Formula	Method	Remark	Conduction-band offset (film minus the substrate) [eV]	expt.
Pnnm Bi2O2S(110) on P-3m1 Ge2Sb2Te5(0001)	r2SCAN+rVV10 with HSE06 band edges	-	0.44	-
Fm-3m PbTe(110) on P31c Si3N4(10-10)	r2SCAN+rVV10 with HSE06 band edges	this method missed its lab check	-4.10	-
Fm-3m PbSe(100) on I4/mmm Ca4As2O(001)	r2SCAN+rVV10 with HSE06 band edges	this method missed its lab check	-1.01	-
Pm-3m CsPbCl3(100) on F-43m ZnTe(110)	r2SCAN+rVV10 with HSE06 band edges	this method missed its lab check	-1.11	-
hexagonal MoS2 (0001)/monoclinic Bi2Se3O10 (110) interface	r2SCAN+rVV10 with HSE06 band edges	this method missed its lab check	-0.79	-
perovskite YScO3 (001)/tetragonal BiOI (001) interface	r2SCAN+rVV10 with HSE06 band edges	this method missed its lab check	5.11	-
P4/nmm PbClF(001) on F-43m SiC(110)	r2SCAN+rVV10 with HSE06 band edges	this method missed its lab check	0.22	-
tetragonal BiOF (001)/pyrochlore Ca2Ta2O7 (100) interface	r2SCAN+rVV10 with HSE06 band edges	this method missed its lab check	-1.10	-
Fm-3m PbSe(100) on Fm-3m MgO(100)	r2SCAN+rVV10 with HSE06 band edges	this method missed its lab check	-4.63	-
cubic PbSe (111)/orthorhombic Ag5SbS4 (010) interface	r2SCAN+rVV10 with HSE06 band edges	this method missed its lab check	0.20	-
tetragonal ZrO2 (001)/tetragonal Bi2O2Te (112) interface	r2SCAN+rVV10 with HSE06 band edges	-	1.64	-
orthorhombic PbBr2 (001)/cubic InP (111)B interface	r2SCAN+rVV10 with HSE06 band edges	this method missed its lab check	-0.37	-
monoclinic HfSe3 (001)/cubic PbSe (110) interface	r2SCAN+rVV10 with HSE06 band edges	this method missed its lab check	-0.37	-
cubic CsF (100)/cubic PbSe (100) interface	r2SCAN+rVV10 with HSE06 band edges	this method missed its lab check	3.15	-
rhombohedral La4Ti3O12 (0001)/cubic PbTe (111) interface	r2SCAN+rVV10 with HSE06 band edges	this method missed its lab check	1.81	-
cubic CdTe (100)/matlockite-type PbBrF (001) interface	r2SCAN+rVV10 with HSE06 band edges	-	0.53	-
P42/nmc ZrO2(101) on R-3m Bi2Te2Se(0001)	r2SCAN+rVV10 with HSE06 band edges	this method missed its lab check	2.88	-
cubic PbSe (110)/rhombohedral CuAlO2 (01-12) interface	r2SCAN+rVV10 with HSE06 band edges	this method missed its lab check	-2.11	-
hexagonal WS2 (0001)/cubic PbS (111) interface	r2SCAN+rVV10 with HSE06 band edges	this method missed its lab check	0.00	-
rhombohedral TlBiS2 (0001)/rhombohedral RbHoSe2 (0001) interface	r2SCAN+rVV10 with HSE06 band edges	4f levels left out; this method missed its lab check	-1.46	-
cubic AlP (100)/cubic CuCl (100) interface, lattice match 2	r2SCAN+rVV10	this method missed its lab check	-0.15	-
orthorhombic Bi2SiO5 (110)/orthorhombic La2TiO5 (001) interface	r2SCAN+rVV10 with HSE06 band edges	this method missed its lab check	-0.72	-
Fd-3m Ge(110) on Fd-3m Si(110), fit 3	r2SCAN+rVV10 with dielectric-dependent hybrid r2SCAN band edges	this method missed its lab check	0.28	the interface of Si with Ge: conduction band offset = 0.15 eV (in size, electron affinity difference from n-n heterojunction barriers, current density)
tetragonal AgYTe2 (101)/cubic PbS (111) interface	r2SCAN+rVV10 with HSE06 band edges	this method missed its lab check	0.25	-
tetragonal Bi2O2Te (112)/orthorhombic BaSiO3 (001) interface	r2SCAN+rVV10 with HSE06 band edges	-	-3.10	-
skutterudite CoSb3 (110)/tetragonal CdZnTe2 (100) [zincblende (110)] interface	r2SCAN+rVV10 with HSE06 band edges	this method missed its lab check	0.00	-
cubic BP (100)/orthorhombic BiF3 (010) interface	r2SCAN+rVV10 with HSE06 band edges	this method missed its lab check	1.21	-
trigonal Er2O2Se (01-11)/tetragonal BiOF (001) interface	r2SCAN+rVV10 with HSE06 band edges	4f levels left out; this method missed its lab check	1.82	-
Pa-3 MgTe2(100) on Fm-3m PbSe(100)	r2SCAN+rVV10 with HSE06 band edges	this method missed its lab check	0.76	-
sillenite Bi12GeO20 (110)/cubic Dy2O3 (110) interface	r2SCAN+rVV10 with HSE06 band edges	4f levels left out; this method missed its lab check	-1.85	-
orthorhombic Ag2SO4 (001)/cubic PbS (100) interface	r2SCAN+rVV10 with HSE06 band edges	this method missed its lab check	1.37	-
cubic InSb (110)/perovskite YScO3 (001) interface	r2SCAN+rVV10 with HSE06 band edges	this method missed its lab check	-3.33	-